Ca2La4Sn2PN in I4/mmm, No. 139 by DFT-r2SCAN → D_calc 5.220 g/cm3, mean NN distance 2.754 Å, unit cell dimension a 7.555 Å, c 10.23 Å, average of the 6 shortest interatomic distances from the P site 2.764 Å
Sn2ZrSiO6 in R3, No. 146 by rVV10 → bulk modulus K 46 GPa